Simulation summary

According to MACE-MPA-0 (machine-learned potential), Ba4Mg3 intermetallic (space group I4/mmm) has a C44 of 10.60 GPa, a ν_VRH of 0.266, a vL (polycrystal) of 2.827 km s⁻¹, a S-wave velocity of the polycrystalline material of 1.596 km s⁻¹ and a Debye temperature derived from elastic moduli of 149.6 K.
According to PBEsol, the magnesium iridium oxide MgIrO4 (space group P21/c) has a density of states within about 0.4 eV of the Fermi energy of 0.656 states/eV per atom.